Calculated properties

r2SCAN on HSE06 geometries predicts that a Si–Mg defect pair (Si_{C}–Mg_{Si}) in 4H-SiC (P6_3mc) (4H polytype, charge +3, spin 1/2, on the quasi-cubic site of C and the quasi-cubic site of Si, about Cs symmetry, nucleus: Si with 4 C at 1.86 to 1.89 Å, 2.86 Å from the atom with the most spin, mean of 3 alike) (remark: the isotropic part lacks core polarization) has an isotropic part of the ²⁹Si hyperfine tensor of -22.4 MHz and a ²⁹Si anisotropic HFCC A_aniso (A∥ = A_iso + 2A_aniso) of -2.09 MHz.
r2SCAN on HSE06 geometries predicts that a Mg interstitial in Si-I (charge +1, spin 1/2, about Td symmetry, nucleus: Si with 4 Si at 2.36 Å, 7.09 Å from the atom with the most spin, mean of 4 alike) (remark: probably depends on the cell's size; sensitive to the k-mesh; rough, as it's sensitive to the k-mesh; the isotropic part lacks core polarization) has an isotropic part of the ²⁹Si hyperfine tensor of -9.00 MHz and a ²⁹Si anisotropic HFCC A_aniso (A∥ = A_iso + 2A_aniso) of -0.10 MHz.
r2SCAN on HSE06 geometries gives a S–Hf defect pair (S_{O}–Hf_{Si}) in α-quartz SiO2 (charge -1, spin 1/2, about C1 symmetry, nucleus: Si with 3 O at 1.64 to 1.66 Å and 1 S at 2.06 Å, 3.03 Å from the atom with the most spin) (remark: this charge is never the stable one; the isotropic part lacks core polarization) an isotropic part of the ²⁹Si hyperfine tensor of -50.0 MHz and a ²⁹Si anisotropic HFCC A_aniso (A∥ = A_iso + 2A_aniso) of -13.4 MHz.